First-principles data

## anatase-phase TiO$_{2}$ (space group I41/amd) with 3.12% of the Ti atoms replaced by Hf (9.1×10²⁰ cm⁻³), neutral dopants on a regular lattice, r2SCAN cell of the dopant-free crystal, SOC off
r²SCAN results
remark: not checked against measurements
host-band free-carrier count per dopant: 0.00